Simulation summary

formula  space group  case  method  remark  result
InSiS3  P-31m  -  HLE17  -  directional harmonic mean hole mass ⟨1/m_h*⟩⁻¹ 2.645 mₑ
LaFe2C2  Fddd  (010) surface, 4.3 Å film  optB88-vdW  -  work function Φ 2.76 eV
TiO₂-II  -  Co_Ti, 6.25% Co  optPBE-vdW  -  total spin magnetic moment of the cell 0.999 μ_B; largest single-site spin moment (m_max) 0.605 μ_B
TaNiGa  I4mm  -  r²SCAN  -  lattice parameter along the a axis 2.857 angstrom; unit cell dimension c 10.25 angstrom; density ρ 12.28 g/cm3; mean nearest-neighbour (NN) spacing 2.537 angstrom; shortest interatomic distance 2.459 angstrom
SrVP₂O₈  C2/m  N_O (site 2 of 3), 1 in 24  GGA-PBEsol  -  lattice parameter along the a axis 7.989 angstrom; b lattice parameter 5.168 angstrom; unit cell dimension c 7.379 angstrom; mean distance between the dopant and the closest atom 1.541 angstrom; ΔV_atom/V_atom 0.499 %
LiYCu₂P₂  P3̄m1  (101̄0)-oriented surface, 6.8 Å film  HISS  doubtful: it includes the strain energy of another functional's geometry  surface energy σ 1.55 J/m2
LaAlSi2  P-3m1  (11-20) surface, 6.2 Å film  r2SCAN+SOC  doubtful: it includes the strain energy of another functional's geometry  surface energy σ 0.96 J/m2
CsBH₄  F4̄3m  (001)-oriented surface, 7.2 Å film  HSE06+BSE  -  binding energy of the first direct exciton 2.086 eV; lowest bright exciton energy 4.526 eV
PdAl₂  Fm3̄m  Sn_Pd, 1 in 16  r2SCAN+rVV10  doubtful  mean density of states in a window of roughly ±0.4 eV centred on E_F 0.324 states/eV per atom
Te₂O₃ClF  P1  -  r2SCAN+D3(BJ)  doubtful: the cell and its end members may not have kept one structure  ΔH_mix relative to Te₂O₃F₂ (P1̄) and Te₂O₃Cl₂ (P1̄) 17.10 meV per atom
Ti₂WB₂  -  (100) slab, about 9 Å thick (on the ordered crystal's own axes)  GGA-PBEsol  -  lattice parameter along the a axis 3.148 angstrom; b lattice parameter 5.983 angstrom; mean nearest-neighbour (NN) spacing 2.098 angstrom; vertical distance between the top and bottom atoms 7.885 angstrom
PdNi₂InSb  P3m1  -  PBEsol+DMFT  -  theoretical electronic band gap 0.00 eV
Li₂MgMnF₆  R3  neutral V_Mg, 40-atom cell  DD-RSH-CAM  -  theoretical energy gap between occupied and unoccupied states 4.014 eV; total spin magnetic moment of the cell 18 μ_B; largest single-site spin moment (m_max) 4.528 μ_B
Ca4IrO6  R-3c  Ge substituting for O, 1 in 24  GGA-PBEsol  -  substitution energy E_sub 5.39 eV
Zr₄AuAg  P4/mmm  (101)-oriented surface, 12.5 Å film  MS-B86bl  -  mean density of states in a window of roughly ±0.2 eV centred on E_F 0.785 states/eV per atom
Sc3Zn7Ga2  C2/m  -  MACE-MPA-0 (machine-learned potential)  -  enthalpy of formation -0.29 eV per atom
SmTl  Pm3̄m  (110)-oriented surface, 5.5 Å film  GGA-PBEsol  -  surface energy σ 0.71 J/m2
La₂PdAgSb₄  P4̄m2  -  GGA-PBEsol  -  mean density of states in a window of roughly ±0.4 eV centred on E_F 0.532 states/eV per atom
InAlSe₃  R3m  atomically thin sheet, 1 layer  LDA+SOC  -  electron effective mass 0.17 mₑ
pyrite-type RuO₂  -  Rh_Ru, 1 in 8  r2SCAN+D3(BJ)-ATM  -  mean density of states in a window of roughly ±0.4 eV centred on E_F 0.461 states/eV per atom
Cs₄RbKSb₂  P6̄m2  neutral V_Sb (next to 8 Cs and 3 K), 32-atom cell, from the pure elements  LDA  doubtful: it includes the strain energy of another functional's geometry  energy of formation 3.12 eV
Ta₃AgAu  I4mm  -  r²SCAN  -  mean density of states in a window of roughly ±0.4 eV centred on E_F 0.563 states/eV per atom; shear modulus (VRH average) 71.84 GPa; E_Hill 191.6 GPa; ΔH_mix relative to Ta₃Ag₂ (I4/mmm) and Ta₃Au₂ (I4/mmm) -6.074 meV per atom; Poisson's ratio (Hill) 0.334; polycrystalline longitudinal sound velocity 4.232 km/s
Sc₂SiS  Cmcm  neutral V_Sc (7-fold site), 32-atom cell, from the pure elements  HSE  doubtful: it includes the strain energy of another functional's geometry  energy of formation 2.99 eV
Ni5AgIn9  P31m  Cd substituting for In (next to 1 Ag, 6 In and 4 Ni), 11.1% Cd  GGA-PBEsol  -  mean density of states in a window of roughly ±0.4 eV centred on E_F 0.340 states/eV per atom